Simulation summary

ScMo3B8 (Fmmm)
functional: r²SCAN
shear modulus of elasticity: 199 GPa
Young modulus: 485 GPa